Formula & Space group & Theory & Remark & net magnetization [μB/atom] & lab value \\
\hline
4Hb-tantalum disulfide & - & optB86b-vdW & - & 0.00 & - \\
tetragonal WTi$_{3}$Ge$_{4}$Sb$_{4}$ & P4/nmm & r2SCAN meta-GGA & - & 0.00 & - \\
tetragonal Y$_{2}$Si$_{3}$O$_{3}$N$_{4}$ & P$\bar{4}$2$_{1}$m & r2SCAN meta-GGA & - & 0.00 & - \\
tetragonal Zr$_{4}$SrBa$_{3}$O$_{11}$Te & P4/nmm & r2SCAN meta-GGA & - & 0.00 & - \\
hexagonal Co$_{11}$Dy$_{3}$B$_{4}$ & P6/mmm & r2SCAN meta-GGA & 4f moments left out; the magnetic order is undecided & 0.58 & saturation moment per atom 1.06 μB \\
monoclinic Ti$_{4}$C$_{2}$O & C2/m & r2SCAN meta-GGA & - & 0.00 & - \\
orthorhombic magnesium aluminate & Imma & r2SCAN+U & - & 0.00 & - \\
cubic In$_{4}$SbTe$_{3}$ & Pm$\bar{3}$m & r2SCAN+rVV10 & - & 0.00 & - \\